According to r²SCAN+rVV10, Ga2NaRbBr8 in R-3 has a formation enthalpy of -1.31 eV atom⁻¹.

At the r²SCAN+rVV10 level, 1T-ZrS2 shows an electron band mass of 0.73 mₑ.

At the DFT (r2SCAN) level, Al2PdCa in Pnma shows a mean atoms-in-molecules (AIM) charge on Ca of 1.36 e, a mean atoms-in-molecules (AIM) charge on Pd of -3.04 e and a mean atoms-in-molecules (AIM) charge on Al of 0.84 e.

At the DFT (r2SCAN) level, MgPtCuZn in F-43m shows a colour parameter L* of 87, a redness (a*) of 4, a yellowness (b*) of 27 and a CIELAB chroma C* of 27.

At the r²SCAN+rVV10 level, Ba2AuInTe5 in Cmc21 shows a cell volume per atom of 35.5 Å³/atom.

At the DFT (r2SCAN) level, Au8Cu4Ca in I4/mmm shows a ratio of absorption cross-section to particle volume for a small sphere suspended in water at wavelengths of 400 to 700 nm of 25 μm²/μm³ and a ratio of absorption cross-section to particle volume for a small sphere suspended in water at wavelengths of 700 to 1350 nm of 2.6 μm²/μm³.

At the DFT (r2SCAN) level, ScHf2Si2 in P4/mbm shows a μ_0M_s of 0.090 T and a P(EF) of -1 %.

At the r²SCAN+rVV10 level, CrPd3Te8 in C2/m shows an electronic DOS at the Fermi energy of 0.32 per eV per atom.

At the r²SCAN+rVV10 level, Li2SiTe3 in Cmc2_1 shows a formation enthalpy of -0.61 eV atom⁻¹.

At the DFT (r2SCAN) level, Sc3AsS2 in P-3m1 shows a plasma frequency of 4.92 eV, a square root of the mean-square Fermi velocity of 6.11 ×10⁵ m/s, a resistivity–mean free path product (ρλ) of 13.2 ×10⁻¹⁶ Ω m², a smallest principal plasma frequency of 4.60 eV, a highest plasma frequency ωp in any direction of 5.07 eV and a product of resistivity and electron mean free path along the most favourable axis of 12.4 ×10⁻¹⁶ Ω m².

According to DFT (r2SCAN), Ba3Mg4In4 in Immm has a shear modulus G of 20.6 GPa, an E of 50.8 GPa, a Poisson's ratio ν of 0.23, a ρ_calc of 4.58 g/cm³, a bulk modulus −V(∂P/∂V) of 31.0 GPa and a universal anisotropic index of 0.25.

At the DFT (r2SCAN) level, Zn3RhSc4 in Pmmm shows a minimum Sc–Rh interatomic distance of 2.77 Å and a minimum Sc–Zn interatomic distance of 2.84 Å.